DFT results

With OFR2, we obtain for trigonal thorium copper antimonide (ThCu2Sb2) in P-3m1 (under biaxial strain of +1.5% in the (0001) plane) a density of states within about 0.2 eV of the Fermi energy of 0.103 states/eV per atom, a strain energy per atom of 6.749 meV/atom and an average of the two in-plane principal stresses (tension taken as positive) of 2.708 GPa.

Calculations on hexagonal intermetallic BaPt3Cu2 in P6/mmm with LDA yield a density of states within about 0.2 eV of the Fermi energy of 0.502 states/eV per atom.